Simulation summary

[MS1] tetragonal Hg1 S3 Sn2 (space group I4/mmm): density of electronic states g(E) within roughly 0.4 eV on either side of the Fermi level = 0.277 states/eV per atom
[r²SCAN] orthorhombic C2 Hf1 Si1(010) surface (space group Pmc21), 6.2 Å thin film: electron affinity (EA) = 3.30 eV
[mTASK] trigonal Ca2 In2 S5 (space group P-3m1), ultrathin sheet, 1L: E_vac − E_VBM = 6.08 eV
[r²SCAN] AgHgSI (space group Pmma), Se substituting for I (6-fold site), 1 in 8: net spin magnetization integrated over the cell = 0.998 μ_B, highest spin moment of any atom = 0.310 μ_B
[TM] tetragonal Ag1 As1 Mn2 Te4 (space group I-42m) (remark: not the ground state; doubtful: it includes the strain energy of another functional's geometry): enthalpy of formation = 0.10 eV per atom
[r²SCAN] tetragonal Ba1 Fe1 P1(100) surface (space group P4/nmm), 11.4 Å thin film: density of electronic states g(E) within roughly 0.2 eV on either side of the Fermi level = 0.889 states/eV per atom
[r2SCAN+SOC] tetragonal Rh6 Sn1 W1 (space group P4/mmm), V_Rh (q = 0) defect (next to 8 Rh and 4 Sn), vs. pure elements, 32 atoms/cell: E_f = 1.26 eV
[HSE12] monoclinic Rb2 Se5(010) surface (space group C2/m), 12.7 Å thin film: electron affinity (EA) = 2.92 eV
[r2SCAN+SOC] rhombohedral C7 Nb3 Ta1 Ti3 (space group R3m): enthalpy of formation = -0.88 eV per atom
[PBEsol] tungsten monoboride, (100)-oriented film, around 10 angstroms thick, outermost tungsten swapped out for iron: mean NN distance = 2.025 angstrom, thickness d from the bottommost to the topmost atom = 7.749 angstrom, nearest-neighbor distance between a substituted site and the rest of the film = 2.059 angstrom
[vdW-DF-cx] rhombohedral Ca1 Mg1 P2 Se6 (space group R3), ultrathin sheet, 3-layer stack: E_vac − E_VBM = 6.21 eV
[MACE-MPA-0 (machine-learned potential)] orthorhombic ordered Sr0.25Ca0.75PdP (space group Pmm2): volume = 20.5 Å^3/atom
[PBEsol] tetragonal Mo1 Ta3(100) surface (space group I4/mmm), 6.9 Å thin film: vacuum work function = 4.80 eV
[r2SCAN+rVV10] orthorhombic Al1 Se2 Y3 (space group Immm) (remark: doubtful: it includes the strain energy of another functional's geometry): enthalpy of formation = -1.52 eV per atom
[r2SCAN+rVV10] monoclinic arsenic(III) selenide (space group C2/m), ultrathin sheet, 1L: E_vac − E_VBM = 5.22 eV
[vdW-DF3-opt2] Au13Cu3 (space group Amm2): density of electronic states g(E) within roughly 0.4 eV on either side of the Fermi level = 0.296 states/eV per atom